First-principles data

We ran PET-MAD-S 1.6+D3(BJ) (machine-learned potential) on MgCa3PNI2 (Pm, monoclinic) and found that its atomic volume is 24.4 A^3/atom.